First-principles data

r2SCAN+rVV10 run on W-substituted orthorhombic Pca2_1 HfO2 (W on 12.5% of cation sites) compensated by vacancies on 6.25% of cation sites, no applied stress, one SQS realization with cell contents Hf26W4O64 finished: average Born effective charge of W = 6.26 e, average Born effective charge of Hf = 5.28 e, average Born effective charge of O = -2.53 e
r2SCAN+rVV10 run on t-phase (P42/nmc) Hf0.5Zr0.5O2 with W dopants on 6.25% and compensating vacancies on 3.12% of the cation sublattice, no applied stress, one SQS realization with cell contents Zr15Hf14W2O64 (remark: the tetragonal cell is distorted, and is tetragonal only on average) finished: average Born effective charge of W = 6.58 e, average Born effective charge of Hf = 5.30 e, average Born effective charge of Zr = 5.38 e, average Born effective charge of O = -2.63 e